trigonal HgCd2Te3 (#156)
functional: DFT-HSE06
calculated minimum direct energy gap: 0.843 eV

tetragonal ZnAg2I4 (#82)
functional: DFT-HSE06
calculated minimum direct energy gap: 3.159 eV
hole effective mass (harmonic mean over directions): 0.605 m₀
G_Hill: 6.51 GPa
polycrystalline Young's modulus (Hill): 16.75 GPa
elastic tensor component C11: 19.91 GPa
elastic tensor component C12: 12.67 GPa

MoN2 (P-6m2), +0.75% biaxial strain in the (0001) plane
functional: DFT (LDA)
calculated minimum direct energy gap: 1.219 eV

CsAlTe2 (C2/c)
functional: DFT (LDA)
calculated minimum direct energy gap: 2.230 eV

trigonal Ga2InN3 (#156), biaxially strained by +2.4% in the (0001) plane
functional: DFT-r2SCAN
calculated minimum direct energy gap: 0.732 eV

trigonal HgCd3Se2Te2 (#156)
functional: MS2
remark: doubtful: the gap is so narrow that the bands may be crossed or inverted
calculated minimum direct energy gap: 0.071 eV

monoclinic Pb2SrO2I2 (#12), (001) in-plane biaxial strain of +3%, no out-of-plane cell relaxation
functional: DFT-HSE06
calculated minimum direct energy gap: 3.479 eV

trigonal Sn2HfS6 (#164)
functional: r²SCAN+D3(BJ)
calculated minimum direct energy gap: 2.027 eV

rhombohedral Al2In3N5 (#160)
functional: DD-r²SCANH
calculated minimum direct energy gap: 1.547 eV
measured: Al0.40In0.60N (alloy, P63mc): optical gap = 2.3 eV (film, 298 K, apparent gap, high residual carrier concentration, optical transmittance)

rhombohedral In2LaRbI6 (#146)
functional: DFT-HSE06
calculated minimum direct energy gap: 3.188 eV

tetragonal WLu2O6 (#121)
functional: DFT-HSE06
calculated minimum direct energy gap: 5.883 eV

trigonal GaIn6AlN8 (#156), using the ScIn6GaN8 cell parameters
functional: DFT-r2SCAN
calculated minimum direct energy gap: 0.329 eV

Ca2Bi2O7 (P-1)
functional: SOGGA11-X
calculated minimum direct energy gap: 4.409 eV

tetragonal AlBN2 (#115), +0.75% [100]/[001] shear strain
functional: RS-DDH
calculated minimum direct energy gap: 4.808 eV

tetragonal SiC (#136), biaxially strained by +1.6% in the (001) plane
functional: DFT-HSE06
calculated minimum direct energy gap: 4.097 eV
measured: unstrained SiC (3C, F-43m): smallest direct gap = 6.0 eV (298 K)

monoclinic LaBaBS4 (#12)
functional: DFT-r2SCAN
calculated minimum direct energy gap: 2.440 eV

GeSi7C8 (F-43m), on the lattice of SnSi7C8
functional: DFT-HSE06
calculated minimum direct energy gap: 2.326 eV

NaTaOCl4 (C2), -2.4% biaxial strain in the (100) plane
functional: rVV10
calculated minimum direct energy gap: 2.687 eV

cubic LiCs2SbCl6 (#225)
functional: optB88-vdW
calculated minimum direct energy gap: 3.258 eV

HgSiPH (P3m1)
functional: MN15-L
calculated minimum direct energy gap: 1.681 eV

S (Cmme), at 8 GPa
functional: DFT (LDA)
calculated minimum direct energy gap: 0.479 eV

trigonal GeAs4STe6 (#164)
functional: DFT-HSE06
calculated minimum direct energy gap: 0.607 eV
hole effective mass (harmonic mean over directions): 0.226 m₀

trigonal RhLi2O2F (#164)
functional: DFT (LDA)
calculated minimum direct energy gap: 1.580 eV

Cs2LiAlF6 (P-3m1), on the lattice of Cs2LiRhF6
functional: DFT-PBEsol
calculated minimum direct energy gap: 6.939 eV